Computed values

Compound	Space group	Method	Remark	Result	observed
Na4HgP2	R-3m	r²SCAN and r²SCAN+rVV10	-	electronic permittivity 5.30; ionic permittivity 3.29; refractive index 2.30; birefringence 0.635; reflectance below the gap 0.156; electronic polarisability 25.3 Å³ per formula unit	-
SrZrO3	P4/mbm	HSE06	-	electronic permittivity 4.02; refractive index 2.00; birefringence 0.015; reflectance below the gap 0.112; electronic polarisability 8.36 Å³ per formula unit	-
MnVF4	Cmmm	HSE06	-	electronic permittivity 2.34; refractive index 1.53; birefringence 0.020; reflectance below the gap 0.044; electronic polarisability 5.68 Å³ per formula unit	-
CuNbO3	R-3c	HSE06	-	electronic permittivity 7.82; refractive index 2.80; birefringence 0.016; reflectance below the gap 0.224; electronic polarisability 9.13 Å³ per formula unit	-
Sr6Ta2O11	P1	HSE06	-	electronic permittivity 3.46; refractive index 1.86; birefringence 0.021; reflectance below the gap 0.091; electronic polarisability 31.6 Å³ per formula unit	-
ZnP	Pbca	HSE06	-	electronic permittivity 12.1; refractive index 3.48; birefringence 0.332; reflectance below the gap 0.306; electronic polarisability 6.45 Å³ per formula unit	-
MnInTeO6	Pc	r²SCAN+U and HSE06	-	electronic permittivity 4.52; ionic permittivity 8.30; refractive index 2.13; birefringence 0.180; reflectance below the gap 0.130; electronic polarisability 13.5 Å³ per formula unit	-
Pr2ThS5	Pnma	r²SCAN	-	electronic permittivity 7.27; ionic permittivity 11.7; refractive index 2.70; birefringence 0.036; reflectance below the gap 0.211; electronic polarisability 31.0 Å³ per formula unit	-
α-CaZn2(PO4)2	-	r²SCAN	-	electronic permittivity 2.75; ionic permittivity 4.62; refractive index 1.66; birefringence 0.038; reflectance below the gap 0.061; electronic polarisability 14.5 Å³ per formula unit	-
Cu(IO3)2	P2_1/m	r²SCAN+rVV10 and HSE06	-	electronic permittivity 4.21; ionic permittivity 6.58; refractive index 2.05; birefringence 0.237; reflectance below the gap 0.119; electronic polarisability 15.6 Å³ per formula unit	Cu(IO3)2 (α, P21): refractive index = 2 (single crystal, at 589 nm, greatest principal value)
Tl-1212 TlSr2YCu2O7	-	r²SCAN and PBEsol+U	has imaginary modes	electronic permittivity 6.82; refractive index 2.61; birefringence 0.300; reflectance below the gap 0.199; electronic polarisability 27.2 Å³ per formula unit; highest polar longitudinal frequency 686 cm-1	-
Rb2SrCr2O8	R-3m	HSE06	-	electronic permittivity 2.96; refractive index 1.72; birefringence 0.059; reflectance below the gap 0.070; electronic polarisability 19.6 Å³ per formula unit	-